Simulation summary

- Zr$_{2}$Ir (I4/mcm), (110)-oriented surface: r²SCAN surface formation energy 1.89 J/m²